We ran PET-OMat-S (machine-learned potential) on InTi2Mo (P4/mmm) and found that its lowest zone-center optical phonon frequency (negative if imaginary) is 125.0 cm-1.